Computed values

SrHgS2O8 (#148)
functional: SevenNet-l3i5 (machine-learned potential)
ΔH_f: -1.58 eV atom⁻¹

Sn3TeSeS4, nanosheet
functional: LDA
remark: doubtful
ionization potential (IP): 6.16 eV